First-principles data

Calculations on AgO (space group No. 131) (relaxed using the r2SCAN functional) with PBEsol + Boltzmann transport with a constant mean free path (remark: the same calculation in r2SCAN missed its lab check) yield a normal Hall coefficient at 295 K (low field along a, negative for n-type conduction) of -1.87 ×10⁻¹⁰ m³/C, an ordinary weak-field Hall coefficient at 295 K with the field along the c axis (negative for electron-like carriers) of 1.05 ×10⁻¹⁰ m³/C and a direction-averaged ordinary low-field Hall coefficient R_H at 295 K (negative for electrons) of -0.897 ×10⁻¹⁰ m³/C.